DFT results

Calculations on B on Si's site next to Mg on Si's site in α-quartz SiO2 (space group P3221) (charge -2, spin 1/2, about C1 symmetry, nucleus: Mg with 4 O at 1.87 to 2.00 Å, part of the defect, 2.0 Å from the atom with the most spin) with r²SCAN on HSE06 geometries yield a ²⁵Mg NQCC of 9.48 MHz and a spin-up minus spin-down electron count in the atom's Voronoi cell of -0.002 electrons.
With DD-PBE0 on HSE06 geometries, we obtain for the P_O defect in periclase (MgO) (charge +1, spin 1, about D3d symmetry, nucleus: Mg with 5 O at 1.93 to 2.15 Å and 1 P at 2.35 Å, 2.35 Å from the atom with the most spin, mean of 6 alike) a ²⁵Mg NQCC of -6.98 MHz and a spin-up minus spin-down electron count in the atom's Voronoi cell of 0.041 electrons.
With HSE06, we obtain for the F_O–Mg_In complex in bixbyite In2O3 (charge +1, spin 1/2, on the In site with 6 O at a mean 2.18 Å, about C1 symmetry, nucleus: Mg with 5 O at 2.07 to 2.22 Å and 1 F at 2.14 Å, part of the defect, 2.22 Å from the atom with the most spin) a ²⁵Mg NQCC of 7.02 MHz, an asymmetry parameter η of 0.09, a spin-up minus spin-down electron count in the atom's Voronoi cell of -0.004 electrons, a PAW-sphere s spin population of the atom of -0.001 electrons and a p-orbital spin population in the atom's PAW sphere of -0.001 electrons.
With PBEsol on HSE06 geometries, we obtain for the Mg_Si–V_C complex in 4H-SiC (space group P6_3mc) (4H polytype, charge +1, spin 1/2, on the hexagonal site of Si and the quasi-cubic site of C, about C1 symmetry, nucleus: Mg with 3 C at 2.08 to 2.21 Å, part of the defect, 2.21 Å from the atom with the most spin) a ²⁵Mg NQCC of -16.1 MHz and a spin-up minus spin-down electron count in the atom's Voronoi cell of 0.050 electrons.